magnesium oxide, zirconium replacing magnesium, lowest-energy configuration for each charge state by DD-r²SCAN (remark: the supercell may bias an open shell's anisotropy; not checked against measurements) → minimum dE_f/dε over defect orientations for biaxial tensile strain in the (001) plane, q = +1, EF at the VBM -185 meV/%, biaxial strain coefficient of the defect formation energy ((001) plane, tensile positive), highest value over all orientations, charge state +1, Fermi energy at the valence-band edge -136 meV/%, lowest slope of formation energy vs. tensile strain among defect orientations, uniaxial stress along [110], charge +1, Fermi level at the valence band maximum -87 meV/%, strain coefficient of the formation energy (tension positive) for uniaxial loading along [110] with free lateral relaxation, most positive over orientations, charge +1, Fermi level at EV -64 meV/%
bixbyite indium oxide, nitrogen replacing oxygen, lowest-energy configuration for each charge state by DD-r²SCAN (remark: the supercell may bias an open shell's anisotropy; not checked against measurements) → min. slope of formation energy vs. (001) biaxial tensile strain across orientational variants of the defect, charge 0 -50 meV/%, maximum dE_f/dε over defect orientations for biaxial tensile strain in the (001) plane, charge state 0 -6 meV/%, dE_f/dε for uniaxial stress ∥ [110] (ε > 0 in tension, q = 0, min. over orientations) -33 meV/%, rate of change of the formation energy with uniaxial-stress tensile strain along [110], q = 0, highest value over orientations 3 meV/%
beta-silicon nitride, vanadium replacing silicon, lowest-energy configuration for each charge state by DFT-r2SCAN (remark: the supercell may bias an open shell's anisotropy; not checked against measurements) → strain derivative of the defect formation energy, dE_f/dε, for biaxial tension in the (001) plane, q = -1, EF at the VBM -165 meV/%, lowest slope of formation energy vs. tensile strain among defect orientations, uniaxial stress along [100], charge -1, Fermi level at the valence band maximum -96 meV/%, strain coefficient of the formation energy (tension positive) for uniaxial loading along [100] with free lateral relaxation, most positive over orientations, charge -1, Fermi level at EV -15 meV/%
monoclinic hafnium oxide (space group No. 14), vanadium replacing hafnium, lowest-energy configuration for each charge state by DFT-r2SCAN (remark: the supercell may bias an open shell's anisotropy; not checked against measurements) → strain derivative of the defect formation energy, dE_f/dε, for biaxial tension in the (001) plane, q = -1, EF at the VBM 29 meV/%, first derivative of the defect formation energy with respect to tensile strain, [100] uniaxial stress, q = -1, Fermi level pinned at the top of the valence band -30 meV/%
low quartz (silica), iron at an interstitial site, lowest-energy configuration for each charge state by DFT-HSE06 (remark: the supercell may bias an open shell's anisotropy; not checked against measurements) → strain derivative of the defect formation energy, dE_f/dε, for biaxial tension in the (001) plane, q = +2, EF at the VBM -36 meV/%, lowest slope of formation energy vs. tensile strain among defect orientations, uniaxial stress along [100], charge +2, Fermi level at the valence band maximum -32 meV/%, strain coefficient of the formation energy (tension positive) for uniaxial loading along [100] with free lateral relaxation, most positive over orientations, charge +2, Fermi level at EV 11 meV/%
α-alumina (space group No. 167), defect pair of fluorine replacing oxygen and an oxygen-site vacancy, lowest-energy configuration for each charge state by DFT-HSE06 (remark: the supercell may bias an open shell's anisotropy; not checked against measurements) → slope of the defect formation energy versus biaxial strain in the (001) plane (tensile positive) for charge state 0 -6 meV/%, dE_f/dε for uniaxial stress ∥ [100] (ε > 0 in tension, q = 0, min. over orientations) -28 meV/%, rate of change of the formation energy with uniaxial-stress tensile strain along [100], q = 0, highest value over orientations 43 meV/%
m-zirconia, defect pair of fluorine replacing oxygen and nitrogen replacing oxygen, lowest-energy configuration for each charge state by HSEsol (remark: the pair may not be bound; the supercell may bias an open shell's anisotropy; not checked against measurements) → strain derivative of the defect formation energy, dE_f/dε, for biaxial tension in the (001) plane, q = +3, EF at the VBM -19 meV/%, first derivative of the defect formation energy with respect to tensile strain, [100] uniaxial stress, q = +3, Fermi level pinned at the top of the valence band 58 meV/%
IGZO (space group No. 10), defect pair of a gallium-on-zinc antisite and an indium-site vacancy, cation-ordered supercell, global-minimum configuration found per charge state by DD-r²SCAN (remark: the supercell may bias an open shell's anisotropy; not checked against measurements) → strain derivative of the defect formation energy, dE_f/dε, for biaxial tension in the (001) plane, q = -1, EF at the VBM 65 meV/%, first derivative of the defect formation energy with respect to tensile strain, [100] uniaxial stress, q = -1, Fermi level pinned at the top of the valence band 46 meV/%
α-quartz germanium dioxide (space group No. 152), defect pair of a germanium-site vacancy and an oxygen-site vacancy, lowest-energy configuration for each charge state by DD-r²SCAN (remark: the supercell may bias an open shell's anisotropy; not checked against measurements) → strain derivative of the defect formation energy, dE_f/dε, for biaxial tension in the (001) plane, q = +1, EF at the VBM 110 meV/%, lowest slope of formation energy vs. tensile strain among defect orientations, uniaxial stress along [100], charge +1, Fermi level at the valence band maximum -48 meV/%, strain coefficient of the formation energy (tension positive) for uniaxial loading along [100] with free lateral relaxation, most positive over orientations, charge +1, Fermi level at EV 153 meV/%
ordered Hf0.5Zr0.5O2 (space group No. 7), defect pair of an oxygen-site vacancy and a zirconium-site vacancy, ordered alloy, lowest-energy configuration for each charge state by DFT-r2SCAN (remark: the supercell may bias an open shell's anisotropy; not checked against measurements) → strain derivative of the defect formation energy, dE_f/dε, for biaxial tension in the (001) plane, q = -3, EF at the VBM -25 meV/%, first derivative of the defect formation energy with respect to tensile strain, [100] uniaxial stress, q = -3, Fermi level pinned at the top of the valence band 55 meV/%
C-type yttrium oxide, defect pair of aluminum replacing yttrium and hydrogen at an interstitial site, lowest-energy configuration for each charge state by DFT-r2SCAN (remark: the supercell may bias an open shell's anisotropy; not checked against measurements) → minimum dE_f/dε over defect orientations for biaxial tensile strain in the (001) plane, q = +2, EF at the VBM 5 meV/%, biaxial strain coefficient of the defect formation energy ((001) plane, tensile positive), highest value over all orientations, charge state +2, Fermi energy at the valence-band edge 76 meV/%, lowest slope of formation energy vs. tensile strain among defect orientations, uniaxial stress along [110], charge +2, Fermi level at the valence band maximum -51 meV/%, strain coefficient of the formation energy (tension positive) for uniaxial loading along [110] with free lateral relaxation, most positive over orientations, charge +2, Fermi level at EV 70 meV/%
β-Ga2O3 (space group C2/m), Tc on Ga's site, in its lowest form at each charge by DD-r²SCAN (remark: the supercell may bias an open shell's anisotropy; not checked against measurements) → strain derivative of the defect formation energy, dE_f/dε, for biaxial tension in the (001) plane, q = +2, EF at the VBM -28 meV/%, first derivative of the defect formation energy with respect to tensile strain, [100] uniaxial stress, q = +2, Fermi level pinned at the top of the valence band 17 meV/%
hexagonal lanthanum oxide, defect pair of silicon replacing lanthanum and an oxygen-site vacancy, lowest-energy configuration for each charge state by DFT-HSE06 (remark: the supercell may bias an open shell's anisotropy; not checked against measurements) → strain derivative of the defect formation energy, dE_f/dε, for biaxial tension in the (001) plane, q = +2, EF at the VBM 229 meV/%, lowest slope of formation energy vs. tensile strain among defect orientations, uniaxial stress along [100], charge +2, Fermi level at the valence band maximum -16 meV/%, strain coefficient of the formation energy (tension positive) for uniaxial loading along [100] with free lateral relaxation, most positive over orientations, charge +2, Fermi level at EV 66 meV/%
α-calcium fluoride, calcium-site vacancy, lowest-energy configuration for each charge state by HSEsol (remark: the supercell may bias an open shell's anisotropy; not checked against measurements) → minimum dE_f/dε over defect orientations for biaxial tensile strain in the (001) plane, q = -1, EF at the VBM -134 meV/%, biaxial strain coefficient of the defect formation energy ((001) plane, tensile positive), highest value over all orientations, charge state -1, Fermi energy at the valence-band edge -58 meV/%, lowest slope of formation energy vs. tensile strain among defect orientations, uniaxial stress along [110], charge -1, Fermi level at the valence band maximum -39 meV/%, strain coefficient of the formation energy (tension positive) for uniaxial loading along [110] with free lateral relaxation, most positive over orientations, charge -1, Fermi level at EV -14 meV/%